Computed values

## Y2O3 (yttrium(III) oxide) [P2_1/m]
r2SCAN meta-GGA results
elastic constant C46: 8.2 GPa